Calculated properties

Compound  Space group  Method  Result
K3Cu3Nb2Se8  C2/c  r2SCAN+rVV10 shifted to the HSE06 gap  refractive index at long wavelengths 2.45; electronic permittivity 6.02; refractive index at 589 nm 2.73; birefringence at long wavelengths 0.197; birefringence at 589 nm 0.261; onset of direct absorption at 1 per μm 2.61 eV
CuZnGaSe3  Cm  HSE06 hybrid DFT  calculated band gap 1.20 eV